First-principles data

Q: What does ωB97M-V//r²SCAN+rVV10 give for the ligand transfer F* + AlCl3 → Cl* + AlFCl2, which hands Cl to a top Hf atom (originally bonded to 5 F and 3 O) on fluorinated m-HfO2(-111) with 18.3 F/nm² (cell area 1.31 nm²) (remark: r2SCAN+rVV10 missed its lab check on barriers; no saddle was found; other bonds change too; the starting site has a lower form; the surface is metastable, as it has a lower form)?
A: The activation barrier (from the adsorbed state) is 1.66 eV.

Task: estimate the rev-vdW-DF2//r²SCAN+rVV10 result for the reaction O-H* + Hf(NEtMe)4 → O-Hf(NEtMe)3* + HNEtMe (first ligand exchange) on hydroxylated bixbyite In2O3(111), with 3.4 bridging OH per nm² (1.78 nm² cell) (remark: r2SCAN+rVV10 missed its lab check on barriers; a barrierless path may exist).
Answer: activation barrier (from the adsorbed state) 0.07 eV, transition-state energy (relative to the separated reactants) -1.46 eV, reverse barrier (from the adsorbed products) 0.25 eV and overall barrier (largest rise from any state to a later one, desorption included) 1.03 eV

Task: estimate the optB88-vdW//r²SCAN+rVV10 result for the reaction Zr(NMe2)4 → Zr(NMe2)3* + NMe2* (Zr(NMe2)4 = tetrakis(dimethylamido)zirconium) on pristine (100) surface of TiN (supercell area of 1.16 nm²) (remark: r2SCAN+rVV10 missed its lab check on barriers; crowded by its periodic images).
Answer: activation barrier (from the adsorbed state) 1.16 eV and transition-state energy (relative to the separated reactants) -1.80 eV

Q: What does rev-vdW-DF2//r²SCAN+rVV10 give for the reaction H2 → H* + H* (with one H going to the surface's N) on bare cubic TaN(100), distorted (supercell area of 1.54 nm²) (remark: r2SCAN+rVV10 missed its lab check on barriers; a structure isn't fully relaxed; its electronic state is in doubt; the ideal slab's distortion is peculiar to this cell)?
A: The activation barrier (from the adsorbed state) is 0.63 eV and the transition-state energy (relative to the separated reactants) is 0.55 eV.

Q: What does r²SCAN+rVV10 give for the reaction AlH3(NMe3) → AlH3* + NMe3 (AlH3(NMe3) = trihydrido(trimethylamine)aluminium) on methylated a-SiO2 slab modeling SiOCH, bearing 2.8 Si-CH3 groups and 1.4 OH groups per nm² (supercell area of 1.45 nm²) (remark: this method missed its lab check on barriers; one patch of a glass that a learned potential made; the saddle may be that of another motion; the slab may have a lower form)?
A: The activation barrier (from the adsorbed state) is 0.87 eV and the transition-state energy (relative to the separated reactants) is 0.08 eV.

Q: What does rev-vdW-DF2//r²SCAN+rVV10 give for the ligand transfer F* + TiCl4 → Cl* + TiFCl3, which hands Cl to a top Ga atom (originally bonded to 5 F) on five-coordinate site of GaF3(01-12) (cell area 2.01 nm²) (remark: r2SCAN+rVV10 missed its lab check on barriers; no saddle was found; the ligand ends on another atom)?
A: The activation barrier (from the adsorbed state) is 0.78 eV and the overall barrier (largest rise from any state to a later one, desorption included) is 0.78 eV.

Q: What does rev-vdW-DF2//r²SCAN+rVV10 give for the reaction N-HfCl3* + NH3 → N-HfCl2(NH2)* + HCl (co-reactant's ligand exchange; following N-H* + HfCl4 → N-HfCl3* + HCl; the grafted Hf is bonded to one N and three NH2 of the surface) on NH2/NH-terminated β-Si3N4(0001) (6.0 NH2 nm⁻², 6.0 NH nm⁻²) (surface supercell of 1.50 nm²) (remark: r2SCAN+rVV10 missed its lab check on barriers)?
A: The activation barrier (from the adsorbed state) is 1.38 eV, the transition-state energy (relative to the separated reactants) is 0.88 eV, the reverse barrier (from an intermediate) is 1.07 eV and the overall barrier (largest rise from any state to a later one, desorption included) is 1.65 eV.

Q: What does rev-vdW-DF2//r²SCAN+rVV10 give for the ligand transfer F* + Hacac → acac* + HF, which hands acac to a top Al atom (originally bonded to 3 O and 3 F) on fluorinated α-Al2O3(0001) with 15.3×10¹⁴ F/cm² (cell area 1.37 nm²) (remark: r2SCAN+rVV10 missed its lab check on barriers; a higher saddle may lie on the way; a lower path may exist; a surface atom is also pulled from its site; the saddle may be that of another motion)?
A: The activation barrier (from the adsorbed state) is 1.91 eV, the transition-state energy (relative to the separated reactants) is 1.51 eV and the reverse barrier (from the adsorbed products) is 0.02 eV.

Task: estimate the HSE06-D3(BJ)//r²SCAN+rVV10 result for the etch step (*Ge)2GeF2 + HF(g) + NH3(g) → (*Ge)GeF3 + *GeH + NH3(g) (HF breaking the Ge-Ge back bond, with NH3 as the proton's relay; once the site has reacted with 1 HF) on (111) surface of germanium with every outermost atom terminated by a single hydrogen atom (in-plane cell area of 1.25 nm²) (remark: r2SCAN+rVV10 missed its lab check on barriers).
Answer: activation barrier (from the adsorbed state) 1.65 eV, transition-state energy (relative to the separated reactants) 0.61 eV and reverse barrier (from the adsorbed products) 0.83 eV

Task: estimate the r²SCAN+rVV10 result for the reaction MoF6 → MoF5* + F* (dissociative adsorption) on Rh(111) clean surface (surface supercell of 0.99 nm²) (remark: this method missed its lab check on barriers; r2SCAN+rVV10's magnetism here may be an artefact).
Answer: activation barrier (from the adsorbed state) 0.32 eV, transition-state energy (relative to the separated reactants) -1.27 eV, reverse barrier 0.03 eV and overall barrier (largest rise from any state to a later one) 0.32 eV

Q: What does rev-vdW-DF2//r²SCAN+rVV10 give for the reaction aniline → C6H6N* + H* (by C-H scission) on bare WC(0001), ending in W (0.88 nm² cell) (remark: r2SCAN+rVV10 missed its lab check on barriers)?
A: The activation barrier (from the adsorbed state) is 1.21 eV and the transition-state energy (relative to the separated reactants) is -1.92 eV.

Q: What does HSE06-D3(BJ)//r²SCAN+rVV10 give for the reaction 2 P (top layer) → P2(g) + a dimer vacancy (desorption of a group V dimer) at the two atoms of one dimer (bare P and bare P) on clean silicon (001) 2×1 surface under an equibiaxial in-plane strain of +3.0% (surface supercell of 2.51 nm²) (remark: not checked against measurements; no saddle was found)?
A: The activation barrier (from the start of the path) is 5.26 eV and the overall barrier (largest rise from any state to a later one, desorption included) is 5.28 eV.

Task: estimate the r²SCAN+rVV10 result for the etch step *RuO2Cl + *Cl → RuO2Cl2(g) (the Ru is an adatom, and takes Cl from the terrace) on Ru(0001) with 6.0 Cl per nm² on its terrace (1.01 nm² cell) (remark: not checked against measurements; the saddle may be that of another motion).
Answer: activation barrier 0.07 eV, reverse barrier (from the adsorbed products) 0.17 eV and overall barrier (largest rise from any state to a later one, desorption included) 4.83 eV

Q: What does r²SCAN+rVV10 give for the reaction Si (adatom) + Ga (top layer) → Si (top layer) + Ga (adatom) (an adatom's exchange into the top layer) on clean GaP(110) (1.25 nm² cell) (remark: not checked against measurements)?
A: The activation barrier is 0.83 eV, the reverse barrier is 1.63 eV and the overall barrier (largest rise from any state to a later one) is 0.83 eV.

Task: estimate the r²SCAN+rVV10 result for the reaction Si-CH3 + HF → Si-F + CH4 of one molecule with one Si-CH3 bond in low-k organosilicate glass (SiCOH) with a 1:1 CH3:Si ratio (Si22C22O33H66 supercell) (bond with the minimum transition-state energy among those sampled) (remark: barely checked against measurements; the glass is a bond-switching model; probably about 0.2 eV too low, to judge by coupled cluster on molecules).
Answer: activation barrier (from the molecule's lowest state beside the bond) 1.75 eV

Task: estimate the rev-vdW-DF2//r²SCAN+rVV10 result for the etch step F2(g) → F (near the surface, with no covalent bond to it) + F (on 1 B) (F2 breaking its F-F bond) on monolayer h-BN (in-plane cell area of 1.35 nm²) (remark: not checked against measurements; a spin crossing wasn't calculated).
Answer: activation barrier (from the adsorbed state) 0.18 eV, transition-state energy (relative to the separated reactants) -0.20 eV and overall barrier (largest rise from any state to a later one) 0.18 eV

Task: estimate the HSE06-D3(BJ)//r²SCAN+rVV10 result for the reaction AsH3(g) → AsH2* + H* (dissociative adsorption; AsH2 goes to the Ga atom and H to the P atom) at two bonded surface atoms (bare Ga and bare P) on clean In0.5Ga0.5P (110) (surface supercell of 1.36 nm²) (remark: r2SCAN+rVV10 missed its lab check on barriers; one random arrangement of the alloy).
Answer: activation barrier (from the adsorbed state) 1.08 eV, transition-state energy (relative to the separated reactants) 0.26 eV and reverse barrier 1.41 eV

Task: estimate the HSE06-D3(BJ)//r²SCAN+rVV10 result for the reaction SiH2* → SiH* + H* (decomposition of an adsorbed fragment; the group's H moves to a surface Si atom that is two bonds from its site) bridging the two atoms of one dimer (Si and Si) on Si(001)-(2×1), otherwise clean, 1 subsurface Ge atom under the site (surface supercell of 2.36 nm²) (remark: r2SCAN+rVV10 missed its lab check on barriers; the path was followed in a higher electronic state).
Answer: activation barrier 1.18 eV and reverse barrier 1.04 eV

Task: estimate the HSE06-D3(BJ)//r²SCAN+rVV10 result for the reaction BuSH → SBu* + H* (by S-H scission; BuSH = butanethiol) on wurtzite CoO(0001) with 5.7 bridging OH per nm² (a model of native cobalt oxide) (supercell area of 1.40 nm²) (remark: r2SCAN+rVV10 missed its lab check on barriers; a lower path may exist; an unconfirmed saddle; includes a rearrangement of the surface).
Answer: activation barrier (from the adsorbed state) 0.23 eV

Q: What does ωB97M-V//r²SCAN+rVV10 give for the reaction Si-H* + Hf(MeCp)2Me(OMe) → Si-Hf(MeCp)2(OMe)* + CH4 (Hf(MeCp)2Me(OMe) = methoxo(methyl)bis(methylcyclopentadienyl)hafnium) on H-capped silicon (100)-(2×1) surface, one H on each atom of the dimers (supercell area of 1.18 nm²) (remark: r2SCAN+rVV10 missed its lab check on barriers)?
A: The activation barrier (from the adsorbed state) is 1.68 eV and the transition-state energy (relative to the separated reactants) is 0.83 eV.

Task: estimate the RPBE//r²SCAN+rVV10 result for the reaction Si (adatom) + Ga (top layer) → Si (top layer) + Ga (adatom) (an adatom's exchange into the top layer) on clean GaAs(110) (1.35 nm² cell) (remark: not checked against measurements).
Answer: activation barrier 0.51 eV and reverse barrier 1.51 eV

Q: What does r²SCAN+rVV10 give for the reaction C3H8(g) → CH(CH3)2* + H* (dissociative adsorption) at two neighbouring top atoms (bare Si and bare Si) on otherwise H-covered 4H-SiC(0001) (0.98 nm² cell) (remark: this method missed its lab check on barriers; a higher saddle may lie on the way; a spin crossing wasn't calculated)?
A: The activation barrier (from the adsorbed state) is 0.84 eV, the reverse barrier is 2.96 eV and the overall barrier (largest rise from any state to a later one) is 0.84 eV.

Q: What does rev-vdW-DF2//r²SCAN+rVV10 give for the reaction aniline → C6H6N* + H* (by C-H scission) on clean Pt(111) surface (supercell area of 1.07 nm²) (remark: r2SCAN+rVV10 missed its lab check on barriers; its electronic state is in doubt)?
A: The activation barrier (from the adsorbed state) is 1.50 eV and the transition-state energy (relative to the separated reactants) is -0.67 eV.

Q: What does r²SCAN+rVV10 give for the etch step *MoO2Cl + *Cl → MoO2Cl2(g) (the Mo is an adatom, and takes Cl from the terrace) on Mo(110) + 3.6 Cl nm⁻² (terrace) (cell area 1.12 nm²) (remark: not checked against measurements)?
A: The activation barrier is 0.66 eV, the reverse barrier (from an intermediate) is 0.06 eV and the overall barrier (largest rise from any state to a later one, desorption included) is 6.01 eV.